First-principles data

r²SCAN+SOC run on orthorhombic CuGaTeSe (space group I2₁2₁2₁, No. 24), electron transport (remark: The undoped crystal's own electrons and holes change the coefficient by 10 μV/K or more up to 10¹⁸ per cm³ at 900 K, and the second set's often at heavier doping and lower temperature too. Those values hang on the gap, and on giving electrons and holes the same relaxation time. r2SCAN usually makes a gap too narrow. HSE06 gives these bands a gap of 1.09 eV) finished: highest power factor normalised by the relaxation time at 300 K = 3.4 ×10¹⁰ W/(m K² s), highest power factor normalised by the relaxation time at 600 K = 13 ×10¹⁰ W/(m K² s), highest power factor normalised by the relaxation time at 900 K = 26 ×10¹⁰ W/(m K² s)
r2SCAN run on LiGa (space group Fd-3m) (remark: Its bands change steeply within kT of the Fermi level, as in a semimetal, so the values depend strongly on where the functional puts the bands' edges) finished: TCR at 300 K = 0.36 % per K, 77 K resistivity = 6.0 uOhm cm, 300 K resistivity of a 8 nm line along the most conductive of the three axes = 180 uOhm cm, electronic mean free path λ at T = 300 K weighted by contribution to the current = 51 nm, Drude momentum relaxation time at 300 K = 33 fs, electronic thermal conductivity from the Wiedemann–Franz law at 300 K = 20 W/(m K)
r²SCAN+SOC run on tetragonal intermetallic Na₂Au (space group I4/mcm, No. 140), electron transport (remark: The undoped crystal's own electrons and holes change the coefficient by 10 μV/K or more up to 10²¹ per cm³ at 300 K, up to 10²¹ at 600 K and up to 10²¹ at 900 K, and the second set's often at heavier doping and lower temperature too. Those values hang on the overlap, and on giving electrons and holes the same relaxation time. r2SCAN can close a real gap) finished: thermopower S with 1e+18 carriers/cm³ at 900 K = -5 μV/K, thermopower S with 1e+19 carriers/cm³ at 900 K = -5 μV/K, thermopower S with 1e+20 carriers/cm³ at 900 K = -5 μV/K, thermopower S with 1e+21 carriers/cm³ at 900 K = -4 μV/K
r2SCAN run on tetragonal rhenium gallium silicide (ReGaSi) (space group P4/nmm, No. 129) finished: centre of the most intense infrared absorption band = 280 cm^-1, band strength A of the most intense IR absorption = 1644 km/mol, total intensity of the IR-active modes = 3015 km/mol, maximum polar-mode LO frequency ω_LO = 482 cm^-1
r²SCAN and r²SCAN+rVV10 run on TlAuCl4 (space group C2/c) finished: maximum polar-mode LO frequency ω_LO = 358 cm^-1
r²SCAN and r²SCAN+rVV10 run on monoclinic Ba₂(H₂PO₃)₂(C₂O₄) (space group C2/c, No. 15) finished: static ε_r = 6.2
HSE06+SOC run on tetragonal copper indium gallium selenide (Cu₂InGaSe₄) (space group I-4, No. 82) finished: thermopower S (undoped, a direction, 600 K) = -639 μV/K, thermopower S (undoped, a direction, 900 K) = -409 μV/K, c-axis Seebeck coefficient α_c (undoped, T = 600 K) = -610 μV/K, c-axis Seebeck coefficient α_c (undoped, T = 900 K) = -384 μV/K
r2SCAN run on trigonal ordered In₀.₅Ga₀.₅F₃ (space group P-31c, No. 163) finished: static ε_r = 6.2